rev-vdW-DF2 on r2SCAN+rVV10 geometries gives the reaction Si-H + H2O → Si-OH + H2 of one molecule with one Si-H bond in amorphous SiCN:H with a hydrogen content of 39 at.% (simulation cell Si36N22C28H54) (one 1.5 Å bond chosen for a low-energy saddle point, first coordination shell 1 H + 1 N + 2 C around the attacked Si and 1 Si around the leaving H) (remark: not checked against measurements; the glass is a bond-switching model) an energy of the molecule beside the bond before it reacts (relative to the free gas and the empty glass) of -0.43 eV.
r2SCAN+rVV10 predicts that the reaction Si-O + H2O → Si-OH + H-O of one molecule with one Si-O bond in Si30C10O55H30 model of organosilicate glass (SiCOH) with a methyl-to-silicon ratio of 1:3 (one bond chosen as representative, 1.6 Å long, coordination 4 O at the attacked Si and 2 Si at the leaving O, angle at that O 164°) (remark: not checked against measurements; the glass is a bond-switching model) has an energy of the molecule beside the bond before it reacts (relative to the free gas and the empty glass) of -0.41 eV.
rev-vdW-DF2 on r2SCAN+rVV10 geometries gives the reaction Si-OH + H2O → Si-OH + H2O of one molecule with one Si-OH bond in amorphous SiO2 network averaging 1/6 OH group per Si atom (model stoichiometry Si36O75H6) (single typical site, bond length 1.61 Å, target Si coordination: 4 O, leaving O coordination: 1 H and 1 Si, angle to the bond at O: 127°) (remark: not checked against measurements; the glass is a bond-switching model) an energy of the molecule beside the bond before it reacts (relative to the free gas and the empty glass) of -0.48 eV.
r2SCAN on r2SCAN+rVV10 geometries predicts that the reaction Si-O + H2O → Si-OH + H-O of one molecule with one Si-O bond in bridged organosilica glass (SiCOH) with 25% CH2 and 75% O bridges (simulated as Si32C16O48H32) (one bond chosen as representative, 1.63 Å long, coordination 4 O at the attacked Si and 2 Si at the leaving O, angle at that O 144°) (remark: not checked against measurements; the glass is a bond-switching model) has an energy of the molecule beside the bond before it reacts (relative to the free gas and the empty glass) of -0.29 eV.
PBE0-D3(BJ) on r2SCAN+rVV10 geometries predicts that the reaction Si-CH3 + HCl → Si-Cl + CH4 of one molecule with one Si-CH3 bond in porous OSG (SiCOH) with CH3/Si = 2/3 (Si27C18O45H54 cell) (for one 1.84 Å Si–C bond selected for low product energy, attacked Si coordinated by 3 O and 1 C, leaving C by 3 H and 1 Si, at 110°, 111° and 111° to the breaking bond) (remark: not checked against measurements; the glass is a bond-switching model) has an energy of the molecule beside the bond before it reacts (relative to the free gas and the empty glass) of -0.43 eV.
rev-vdW-DF2 on r2SCAN+rVV10 geometries gives the reaction Si-F + NH3 → Si-NH2 + HF of one molecule with one Si-F bond in fluorine-doped silicate glass (SiOF) with 7 at% F (Si36F8O68 supercell) (at one 1.58 Å bond picked for a low transition state, with the attacked Si bonded to F at 1.58, O at 1.60, O at 1.61 and O at 1.62 Å, and the leaving F to Si at 1.58 Å, the 2nd of 2 such) (remark: not checked against measurements; the glass is a bond-switching model) an energy of the molecule beside the bond before it reacts (relative to the free gas and the empty glass) of -0.45 eV.
PBE0-D3(BJ) on r2SCAN+rVV10 geometries predicts that the reaction Si-O + HF → Si-F + H-O of one molecule with one Si-O bond in compacted amorphous SiO2 (one bond chosen as representative, 1.63 Å long, coordination 4 O at the attacked Si and 2 Si at the leaving O, angle at that O 131°) (remark: not checked against measurements; the glass is a bond-switching model) has an energy of the molecule beside the bond before it reacts (relative to the free gas and the empty glass) of -0.23 eV.
rev-vdW-DF2 on r2SCAN+rVV10 geometries predicts that the reaction Si-CH3 + NH3 → Si-NH2 + CH4 of one molecule with one Si-CH3 bond in organosilicate glass (SiCOH) with one methyl group to each Si (modelled as Si22C22O33H66) (at one 1.84 Å bond picked for a low transition state, with the attacked Si bonded to 3 O and 1 C, and the leaving C to 3 H and 1 Si at angles of 110°, 111° and 113° to the bond) (remark: not checked against measurements; the glass is a bond-switching model) has an energy of the molecule beside the bond before it reacts (relative to the free gas and the empty glass) of -0.07 eV.
r2SCAN on r2SCAN+rVV10 geometries predicts that the reaction Si-CH3 + HCl → Si-Cl + CH4 of one molecule with one Si-CH3 bond in amorphous hydrogenated silicon carbide (a-SiC:H) containing 42 at.% hydrogen (Si40C44H60 model) (at one typical 1.89 Å bond of the attacked SiC4 unit, leaving-group C attached to 3 H and 1 Si, its other bonds at 111°, 111° and 112° to this one) (remark: not checked against measurements; the glass is a bond-switching model) has an energy of the molecule beside the bond before it reacts (relative to the free gas and the empty glass) of 1.00 eV.
r2SCAN on r2SCAN+rVV10 geometries gives the reaction Si-C + NH3 → Si-NH2 + H-C of one molecule with one Si-C bond in amorphous silicon oxycarbide with 9% C and no H (modelled as Si42C10O64) (at one 1.89 Å bond picked as typical, with the attacked Si bonded to 2 O and 2 C, and the leaving C to 4 Si at angles of 84°, 103° and 112° to the bond) (remark: not checked against measurements; the glass is a bond-switching model; other bonds change too) an energy of the molecule beside the bond before it reacts (relative to the free gas and the empty glass) of 0.73 eV.
rev-vdW-DF2 on r2SCAN+rVV10 geometries predicts that the reaction P-O + HF → P-F + H-O of one molecule with one P-O bond in BPSG with an atomic ratio B:P:Si = 3:2:14 (modeled as Si28B6P4O75) (at one 1.56 Å bond chosen for a low-energy saddle point, where the P under attack has 4 O neighbours and the leaving O has 1 P and 1 Si, its other bond lying at 147° to this one) (remark: not checked against measurements; the glass is a bond-switching model) has an energy of the molecule beside the bond before it reacts (relative to the free gas and the empty glass) of -0.22 eV.
r2SCAN on r2SCAN+rVV10 geometries gives the reaction Si-O + H2O → Si-OH + H-O of one molecule with one Si-O bond in MgSiO3 glass (one bond chosen as representative, 1.62 Å long, coordination 4 O at the attacked Si and 2 Si at the leaving O, angle at that O 122°) (remark: not checked against measurements; a learned potential made the glass; other bonds change too; the search is unsure in glasses with a metal) an energy of the molecule beside the bond before it reacts (relative to the free gas and the empty glass) of -0.68 eV.